Simulation summary

When an As-for-Si substitution (site 1 of 3) in Ni4GeSi3 in Pm (1 in 12) is calculated with DFT (PBE), the DOS near E_F (about ±0.4 eV) is 0.328 states/eV per atom.
We ran DFT-LDA on Mo2GaC MAX phase in P6_3/mmc (under -0.75% of biaxial strain in the (0001) plane (on the ordered crystal's own axes)) and found that its DOS near E_F (about ±0.4 eV) is 0.569 states/eV per atom.
When a P-for-N substitution (next to 4 Mo and 2 W) in W2MoN3 in Amm2 (under +1% of biaxial strain in the (001) plane ({10-10} on the underlying hexagonal axes), 16.7% P) is calculated with TPSS, the DOS near E_F (about ±0.4 eV) is 0.511 states/eV per atom.
When a neutral C vacancy (next to 3 Si) in Pt2Si3C3Sn2 in P3m1 (40-atom cell) is calculated with r²SCAN+SOC, the DOS near E_F (about ±0.4 eV) is 0.280 states/eV per atom.
When Cl substituting for C (next to 6 Zr) in Zr3TiC4 in Pm-3m (1 in 16) is calculated with DFT (PBEsol), the DOS near E_F (about ±0.4 eV) is 0.226 states/eV per atom.
When Sb substituting for Sn in CdSnTe3 in R3m (1 in 7) is calculated with r2SCAN meta-GGA, the DOS near E_F (about ±0.4 eV) is 0.539 states/eV per atom.
We ran DFT (PBEsol) on TaNbC2 in P-6m2 (remark: doubtful: the k-mesh, or the interpolation on it, may be too coarse) and found that its DOS near E_F (about ±0.4 eV) is 0.389 states/eV per atom.
When a Sc-for-Hf substitution in HfNbS4 in P-3m1 (1 in 4) is calculated with r²SCAN+D3(BJ), the DOS near E_F (about ±0.4 eV) is 0.383 states/eV per atom.
We ran rev-vdW-DF2 on TaWS3Se in P3m1 and found that its DOS near E_F (about ±0.4 eV) is 0.388 states/eV per atom.
When an As-for-Si substitution in Ba3Al3SiGe2 in R32 (1 in 4) is calculated with DFT (PBE), the DOS near E_F (about ±0.4 eV) is 0.523 states/eV per atom.
When PdNiGeSi in P21/m is calculated with DFT (PBEsol), the DOS near E_F (about ±0.4 eV) is 0.338 states/eV per atom.
When face-centered cubic Cu is calculated with RPBE, the DOS near E_F (about ±0.4 eV) is 0.331 states/eV per atom.
When a P-for-B substitution (10-fold site) in Fe2Ni2B3 in C2/c (16.7% P) is calculated with TPSS (remark: doubtful: the average over energy may be far from the value at the Fermi level itself, and can even change the other way), the DOS near E_F (about ±0.4 eV) is 0.677 states/eV per atom.
We ran DFT (PBEsol) on Mg6GaSb in Pmm2 and found that its DOS near E_F (about ±0.4 eV) is 0.435 states/eV per atom.
We ran r2SCAN meta-GGA on LiZn3 in P6_3/mmc (remark: doubtful) and found that its DOS near E_F (about ±0.4 eV) is 0.205 states/eV per atom.
When a Sb-for-Se substitution (next to 3 Nb) in NbWS2Se2 in P3m1 (1 in 8) is calculated with DFT (PBE), the DOS near E_F (about ±0.4 eV) is 0.344 states/eV per atom.